When an O vacancy (charge 0; 3.6 Å into the amorphous Al2O3 from the interface at the Ga face (0001) of GaN; nearest its centre are Al at 1.7 Å, Al at 1.7 Å and O at 2.2 Å) in a stack of Al2O3 on GaN(0001) is calculated with PBEsol on HSE06 geometries (remark: atoms' shifts narrowly missed their lab check; one small model of the interface; the glass has partly ordered), the initial-state ΔBE(Al 2p) due to the defect (single atom, lower ΔBE of 2 site types 1.7 Å from defect center) is -0.16 eV, the initial-state Al 2p BE shift due to the defect for the atom with the higher of 2 distinct values 1.7 Å from its center is 0.15 eV, the initial-state O 1s binding energy shift due to the defect, for a single atom 2.2 Å from the defect centre is 0.33 eV, the initial-state Al 2p binding energy shift due to the defect, for a single atom 2.2 Å from the defect centre is 0.08 eV, the defect-induced initial-state O 1s binding-energy shift averaged over 2 atoms 2.6 Å from the defect center is 0.06 eV and the initial-state O 1s binding energy shift due to the defect, for a single atom 2.7 Å from the defect centre is 0.27 eV.
When an O vacancy with added 2 H (charge +4; 1.6 Å into the amorphous Al2O3 from the interface; nearest its centre are O at 1.3 Å, H at 1.4 Å and O at 1.8 Å) in a stack of amorphous Al2O3 on amorphous InGaZn4O7 is calculated with PBEsol on HSE06 geometries (remark: atoms' shifts narrowly missed their lab check; one small model of the interface; includes a wider rearrangement of the stack; atoms move off their sites; the passivant doesn't stay bonded at the defect), the initial-state Al 2p binding energy shift due to the defect, for a single atom 2.8 Å from the defect centre is 0.70 eV, the initial-state O 1s binding energy shift due to the defect, for a single atom 2.8 Å from the defect centre is 1.71 eV, the initial-state ΔBE(O 1s) due to the defect (single atom, lower ΔBE of 2 site types 3.0 Å from defect center) is 0.61 eV, the initial-state O 1s BE shift due to the defect for the atom with the higher of 2 distinct values 3.0 Å from its center is 1.23 eV, the initial-state Al 2p binding energy shift due to the defect, for a single atom 3.0 Å from the defect centre is 0.66 eV and the initial-state Al 2p binding energy shift due to the defect, for a single atom 3.1 Å from the defect centre is 0.91 eV.
We ran PBEsol on r2SCAN geometries on Y on Al's site (3.6 Å into the amorphous Al2O3 from the electrode's outer plane; nearest its centre are Y at 0.0 Å, O at 2.2 Å and O at 2.3 Å) in a stack of amorphous Al2O3 capacitor with TiN(001) electrodes and 5.2 excess O atoms per nm² (remark: atoms' shifts narrowly missed their lab check; one small model of the interface; the stack has a lower, rebuilt form; includes a wider rearrangement of the stack; atoms move off their sites) and found that its initial-state Al 2p binding energy shift due to the defect, for a single atom 3.4 Å from the defect centre is 0.02 eV, its initial-state ΔBE(Al 2p) due to the defect (single atom, lower ΔBE of 2 site types 3.5 Å from defect center) is -0.10 eV and its initial-state Al 2p BE shift due to the defect for the atom with the higher of 2 distinct values 3.5 Å from its center is 0.68 eV.